formula	space group	case	theory	quadrupole coupling constant CQ(²⁷Al) [MHz]	Voronoi spin population of the atom [electrons]
alpha-Al2O3	R-3c	Hf on Al's site next to Mg on Al's site, charge -1, spin 1/2, about C3 symmetry, nucleus: Al with 6 O at 1.85 to 1.98 Å, 5.07 Å from the atom with the most spin, mean of 3 alike	r2SCAN on HSE06 geometries	2.30	0.001